First-principles data

Task: estimate the r2SCAN+rVV10 result for the Pd (001)–LaAlO3 (10−10) (rhombohedral perovskite type) interface.
Answer: spacing 1.63 Å

Task: estimate the r2SCAN+rVV10 result for the Ir (111)–HfO2 (110) (polar orthorhombic hafnia structure) interface.
Answer: spacing 2.09 Å

Q: What does r2SCAN+rVV10 give for the Al (111)–MgAl2O4 (001) (spinel type) interface?
A: The spacing is 2.42 Å.

Task: estimate the r2SCAN+rVV10 result for the Pb (111)–CaZrO3 (001) (orthorhombic perovskite type) interface.
Answer: spacing 2.48 Å

Task: estimate the r2SCAN+rVV10 result for the Pd (001)–ZnTiO3 (10−14) (ilmenite type) interface.
Answer: spacing 1.54 Å

Q: What does r2SCAN+rVV10 give for the Cu (111)–Li2O (111) (antifluorite type) interface?
A: The spacing is 2.51 Å.

Task: estimate the r2SCAN+rVV10 result for the Cu (001)–MgF2 (110) (rutile type) interface.
Answer: spacing 2.03 Å

Task: estimate the r2SCAN+rVV10 result for the Ir (111)–GaPO4 (01−12) (berlinite type) interface.
Answer: spacing 2.09 Å

Task: estimate the r2SCAN+rVV10 result for the Tl (0001)–TiO2 (100) (rutile structure) interface.
Answer: spacing 2.51 Å

Q: What does r2SCAN+rVV10 give for Ag(001) on ZrO2-ended BaZrO3(001) (cubic perovskite structure)?
A: The spacing is 2.58 Å.

Q: What does r2SCAN+rVV10 give for the Pd (111)–LaInO3 (100) (orthorhombic perovskite type) interface?
A: The spacing is 1.91 Å.

Q: What does r2SCAN+rVV10 give for the Sb (0001)–TiC (110) (rock salt type) interface?
A: The spacing is 1.79 Å.

Q: What does r2SCAN+rVV10 give for the CoAl (110)–LiCl (001) (rock salt type) interface?
A: The spacing is 2.65 Å.

Task: estimate the r2SCAN+rVV10 result for Pt(111) on Zr-ended SrZrO3(101) (orthorhombic perovskite structure).
Answer: spacing 2.09 Å

Task: estimate the r2SCAN+rVV10 result for the Bi (0001)–Li2O (110) (antifluorite type) interface.
Answer: spacing 2.92 Å

Task: estimate the r2SCAN+rVV10 result for the Pd (001)–Al2O3 (01−12) (corundum structure) interface.
Answer: spacing 2.05 Å